Simulation summary

Calculations on gaseous W(NH2)6 with PBE0-D3(BJ) yield a W-N distance (centre to ligand) of 1.988 Å, an intrinsic atomic orbital charge on the central W of 1.75 e and a Bader charge on the central W of 2.88 e.
Calculations on the aqueous oxidation of the Si-Si bond of Si(OH)3-SiH2BH3⁻ (a cluster model of boron-doped silicon) by H2O2 (3 further explicit waters, etchant at 1 mol/L, multistep oxidation) with ωB97M-V/SMD//B3LYP-D4 (remark: this method missed its lab check; the change with temperature is unreliable; a lower path may exist) yield a Gibbs energy barrier at 80 °C (largest rise from the reactants or any minimum reached first) of 137.6 kJ/mol and a log10 of the Eyring rate per bond in s⁻¹ (80 °C, 1 mol/L of etchant) of -7.5.
With optB88-vdW//rev-vdW-DF2, we obtain for the reaction AlCpI2* → AlCpI* + I* on Al/Rh-terminated RhAl(110) (remark: this method puts whole depositions too far uphill) a reaction energy (each species adsorbed separately) of -0.48 eV.
With r²SCAN+rVV10, we obtain for the reaction SiH2Cl2(g) → SiHCl2* + H* (dissociative adsorption) at the two atoms of one dimer (bare Ge and bare Ge) on otherwise H-passivated Si(001)-2×1 surface (2.36 nm² cell) a Si-Ge distance at the transition state (a bond that the reaction forms) of 2.73 Å, a H-Ge distance at the transition state (a bond that the reaction forms) of 1.72 Å, a Si-H distance at the transition state (a bond that the reaction breaks) of 1.66 Å and a lower bound on the transition state's imaginary frequency of 91 cm-1.
With DD-r²SCAN, we obtain for La on Hf's site next to interstitial H in monoclinic HfO2 (P21/c) (net spin 1 μB at charge -1 and 0 μB at charge -2, in a metastable form at charge -1) (remark: one charge is never the lowest (negative U)) a mass-weighted displacement ΔQ between the charge states (-1/-2) of 4.91 amu^½ Å and a largest displacement of an atom between the charge states (-1/-2) of 0.56 Å.
With ωB97M-V//ωB97X-D3(BJ), we obtain for the gas-phase reaction CH3CH2SH + Si(NH2)(OSiH3)3 → NH3 + Si(OSiH3)3(SCH2CH3) (second reactant: a molecular model of an amino group on oxide; surface modeled: silicon oxynitride) (remark: not checked against measurements) a reaction enthalpy at 298 K of 10.6 kJ/mol, a Gibbs energy of reaction at 100 °C and 1 bar of 28.1 kJ/mol, a Gibbs energy of reaction at 200 °C and 1 bar of 33.7 kJ/mol, a Gibbs energy of reaction at 300 °C and 1 bar of 39.4 kJ/mol and a Gibbs energy of reaction at 400 °C and 1 bar of 45.4 kJ/mol.
With r²SCAN on r²SCAN+rVV10 geometries, we obtain for a C atom (in a molecule with no bond to the surface; bonded to 3 H and N; one of 3 alike) of intact adsorbed NMe3 on (111) face of TiN with a full O adlayer, one-third H-capped, occupying the positions of the missing next N layer (coverage 1.08 per nm²) (remark: an idealized termination) a Bader charge of C (ground state) of 0.31 e.
With PBE0-D3(BJ)/SMD//B3LYP-D4 with no outer waters, we obtain for the formation of [Bi(HO2)2(H2O)4]⁺ from [Bi(H2O2)(OH)(H2O)4]²⁺ and HO2⁻ with release of H2O in aqueous solution (ligand, in any protonation state: peroxide) (remark: the same calculation in ωB97M-V/SMD missed its lab check; the method's mean absolute error on like measurements is 8.8 log units) a log10 of the binding constant at 25 °C of 17.9.
With r²SCAN, we obtain for interstitial Cl in TiAl3 (I4/mmm) (most stable site, Cl next to 3 Al and 2 Ti, host Al displaced off the lattice sites, Cl taken from HCl with release of H2) (remark: not checked against measurements) a solution energy (without zero-point energy) of 4.66 eV and a solution energy (with zero-point energy) of 4.67 eV.
With r²SCAN + Boltzmann transport, we obtain for MnP-type rhodium monosilicide (remark: this method missed its lab check) a phonon-limited resistivity at 373 K (along a) of 314 μΩ cm, a phonon-limited resistivity at 373 K (along b) of 31.5 μΩ cm, a phonon-limited resistivity at 373 K (along c) of 85.0 μΩ cm and a phonon-limited resistivity at 373 K (averaged over directions) of 64.3 μΩ cm.
Calculations on an O atom (bonded to 1 In and 3 Ga; 2.52 Å from the defect) at an O vacancy (charge +2; the missing O was bonded to 2 In and 2 Ga; nearest metals Ga at 2.0 Å, In at 2.4 Å, In at 3.0 Å, Ga at 3.1 Å and In at 3.3 Å) in amorphous InGaO_x (In/Ga = 1/5) with r²SCAN (remark: not checked against measurements; a learned potential made the glass; includes a lasting rearrangement of the glass; without the cell's charged background, about 0.2 eV higher per unit of positive charge; with the core hole its sign may differ) yield an initial-state O 1s binding-energy shift (relative to its element's mean in the defect-free film) of 0.21 eV and an initial-state O 1s binding-energy shift (relative to the same atom without the defect) of 0.57 eV.
Calculations on cubic rocksalt (B1) Al0.83Sc0.17N with 4.17% indium substitution on the cation sublattice (stress-free, one quasi-random Al38Sc8In2N48 cell) with HSE06 on r²SCAN+rVV10 geometries (remark: the same calculation in r2SCAN+rVV10 missed its lab check) yield an energy relative to the wurtzite phase of 255.5 meV per formula unit.
Calculations on HfCp2Me2 adsorbed on bare Cu2O(111) (coverage 0.81 per nm², intact) with HSE06-D3//r²SCAN+rVV10 (remark: not checked against measurements; the surface is metastable, as it has a lower form; at best metastable, as a reacted form is lower in r2SCAN+rVV10) yield an adsorption energy (negative if bound) of -2.13 eV.
With PBEsol on HSE06 geometries, we obtain for Mg on Zn's site next to a vacancy of Zn in InGaZnO4 (P2/m) (Ga and Zn ordered in rows, charge -1, spin 1/2, about C1 symmetry, nucleus: O with 3 In at 2.09 to 2.10 Å, 3.08 Å from the atom with the most spin) (remark: this charge is never the stable one) an isotropic ¹⁷O hyperfine coupling a of -11.9 MHz, an axial ¹⁷O hyperfine coupling b (A∥ = a + 2b) of -19.1 MHz, a quadrupole coupling eQVzz/h of ¹⁷O of 1.89 MHz and a net spin on the atom (in its Voronoi cell) of 0.127 electrons.
Calculations on the reaction TaI* + H* → Ta* + HI* on Si-terminated TaSi2(10-12) with RPBE//rev-vdW-DF2 yield an activation barrier from the separately adsorbed reactants of 2.62 eV.
With RPBE on r²SCAN geometries, we obtain for dissolved Li in Ta2N (P-31m) (rich limits set by the pure elements or spontaneous vacancies, ignoring other compounds) (remark: not checked against measurements) an equilibrium activation energy of diffusion as an interstitial, from its most stable site (Ta-rich) of 4.88 eV and an equilibrium activation energy of diffusion as an interstitial, from its most stable site (N-rich) of 6.05 eV.